InGaZnO₄ quenched into the amorphous state at 3 K ps⁻¹, O atom (bonded to 3 Ga; 2.54 Å from the defect) at an O vacancy (charge +2; the missing O was bonded to 2 Ga and 1 Zn; nearest metals Ga at 1.9 Å, Ga at 2.0 Å, Zn at 2.7 Å, Zn at 2.8 Å and Zn at 3.2 Å) | r²SCAN (remark: not checked against measurements; a learned potential made the glass; without the cell's charged background, about 0.2 eV higher per unit of positive charge; with the core hole its sign may differ) | initial-state O 1s binding-energy shift (relative to its element's mean in the defect-free film) 0.36 eV | initial-state O 1s binding-energy shift (relative to the same atom without the defect) 0.01 eV
quartz (SiO₂) [P3₂21], O monovacancy complexed with an O monovacancy, charge -1, spin 1/2, about C2 symmetry, nucleus: Si with 2 O at 1.68 Å and 2 Si at 2.53 Å, with the most spin | DD-PBE0 on HSE06 geometries (remark: the isotropic part lacks core polarization) | isotropic ²⁹Si hyperfine coupling a -648 MHz | axial ²⁹Si hyperfine coupling b (A∥ = a + 2b) -33.8 MHz